First-principles data

lithium triniobate (P31m); DFT-HSE06; magnetic moment: 0.0 μB per atom
Ge4Ir2PaY (Immm); DFT-r2SCAN; magnetic moment: 0.0 μB per atom
Li4BN2(N3) (C2/m); DFT-r2SCAN; magnetic moment: 0.0 μB per atom
potassium trifluorostannate(II) (R3c); rev-vdW-DF2; magnetic moment: 0.0 μB per atom
CsCuS (Cmcm); DFT-HSE06; magnetic moment: 0.0 μB per atom
I2O2Sr3 (C2/m); r2SCAN+rVV10; magnetic moment: 0.0 μB per atom
P2S6Sn (R3); DFT-r2SCAN; magnetic moment: 0.0 μB per atom
Pb2DyNbO6 (R3); DFT-r2SCAN (remark: 4f moments left out); magnetic moment: 0.0 μB per atom